Crystal  Space group  Theory  Remark  Result
Pt8NiAu  P4/m  MS-B86bl  doubtful: it includes the strain energy of another functional's geometry  mixing energy relative to Pt4Au and Pt4Ni in the I4/m structure -7.876 meV per atom
Ag5Sn  P-62m  SG4  -  volume per atom 18 Å³ per atom
Cu2GeS3  Cmc21  DFT (LDA)  -  electron effective mass m* 0.11 mₑ
ScPd2Zn2  P-3m1  DFT-PBEsol  -  c-axis resistivity–mean free path product 11.01 10⁻¹⁶ Ω m²